r²SCAN predicts that barium palladium germanide (BaPd4Ge4) (I4/m, #87) has a volume per atom of 20.0 Å³ per atom.
r²SCAN predicts that Hf3TaGa2 (Fmm2) has a volume per atom of 18.7 Å³ per atom.
r²SCAN gives rubidium difluoroiodate (RbIO2F2) (Pca21, #29) a volume per atom of 18.9 Å³ per atom.
r2SCAN+rVV10 gives Cs5LiBi2 (P63/mmc) a volume per atom of 51.9 Å³ per atom.